Computed values

According to HSE06, orthorhombic potassium rubidium silver oxide (KRbAg₂O₄) (Amm2) (remark: doubtful: it includes the strain energy of another functional's geometry) has a ΔE_mix vs. Cmcm RbAgO₂ and Cmcm KAgO₂ of 4.615 meV/atom.